InGaZnO4 with an amorphous structure, O atom (bonded to 1 In and 3 Zn; 3.77 Å from the defect) at an O vacancy (charge 0; the missing O was bonded to 1 In and 3 Zn; nearest metals Zn at 1.6 Å, Zn at 1.8 Å, In at 1.9 Å, Zn at 2.5 Å and Ga at 3.3 Å) by LAK on r2SCAN geometries (remark: such values missed their lab check; a learned potential made the glass) → nuclear quadrupole coupling constant C_Q of ¹⁷O -2.30 MHz